Computed values

1. trigonal In₅Al₃P₅As₃ in P3m1: DFT (r2SCAN) calculated max. energy gap near E_F 1.150 eV, calculated E_gap (HOMO-LUMO) 1.150 eV
2. orthorhombic WCr (001) surface in Imma, 8.5 Å slab: DFT (r2SCAN) surface energy σ 3.41 J m-2
3. hexagonal Hf₄GeC₂S in P6̄m2, neutral hafnium monovacancy (site 2 of 2), 32-atom cell, chemical potentials of the pure elements: DFT (r2SCAN) (remark: doubtful) defect formation energy 4.62 eV
4. titania, (001) slab, approximately 7 Å thick, with Ta on the outermost Ti sites: DFT (r2SCAN) electron affinity 3.31 eV
5. A15 Nb₃Au, bismuth atom occupying a niobium lattice site, 1 of 24 replaced: DFT-PBEsol near-Fermi-level density of states (DOS, window half-width ≈ 0.4 eV) 1.064 states/eV per atom
6. rhombohedral Sc₄InN₅ in R3̄m, neutral nitrogen monovacancy (site 3 of 3), periodic cell with 30 atoms: DFT (r2SCAN) mean radial shift ⟨Δr⟩ of the defect's first neighbours (negative if inward) 0.048 Å, maximum atomic displacement in the host lattice 0.117 Å
7. trigonal potassium indium double tungstate in P3̄m1, neutral hydrogen interstitial defect, 36-atom cell, chemical potentials of the pure elements: DFT-PBEsol defect formation energy 1.51 eV
8. trigonal Sn₅Ge₃Si₄ in P3m1, oxygen atom occupying a germanium lattice site (next to 3 Ge and 1 Sn), 1 of 9 replaced: DFT-PBEsol substitution energy E_sub -0.13 eV
9. tetragonal copper(II) oxide in P4₂/mmc, arsenic atom occupying a copper lattice site, 1 of 16 replaced: r2SCAN+SOC near-Fermi-level density of states (DOS, window half-width ≈ 0.4 eV) 0.595 states/eV per atom
10. monoclinic HgZn₄S₂Te₃ (010) surface in Cm, 8.3 Å slab: hybrid DFT (HSE06) mean nearest-neighbour (NN) spacing 2.427 Å, film thickness t from the outermost nuclear positions 7.274 Å, minimum atomic pair distance r_min 2.281 Å
11. orthorhombic BaAsF (001) surface in Cmcm, 10.8 Å slab: DFT-PBEsol calculated band gap E_g 0.00 eV
12. monoclinic Ga₃AlN₃As in Cm, cadmium atom occupying an aluminum lattice site (site 1 of 2), 1 of 4 replaced: DFT (r2SCAN) unit-cell parameter a 23.01 Å, b-axis length 3.322 Å, c lattice constant 5.898 Å, doped-site bond distance d_avg, averaged over the 4 nearest neighbours 2.241 Å, volumetric strain based on volume per atom 1.641 %